Crystal  Space group  System  Theory  Result
K2PbSiTe4  C2/m, #12  -0.75% equibiaxial strain in (001)  PBE  longest distance from Te to its first shell of neighbours 2.828 Å; strain normal to the (001) plane 0.486 %
Mn2SeTe  Cm, #8  +2% equibiaxial strain in (010)  PBEsol  longest distance from Te to its first shell of neighbours 2.687 Å; strain normal to the (010) plane -1.989 %